DFT results

When tricarbonyl(2,3-dimethylbutadiene)ruthenium adsorbed on a full inhibitor layer of butylphosphonic acid (bound by BuPO3H2 + OH* → PC4H10O3* + H2O; 3.4 per nm²), less one molecule per cell, on amorphous SiO₂ surface bearing 4.1 OH groups per nm² (1.45 nm² cell) is calculated with r²SCAN+rVV10 (remark: not checked against measurements; one patch of a glass that a learned potential made; the slab has a lower form), the molecular ΔE_ads (negative for binding) is -0.82 eV.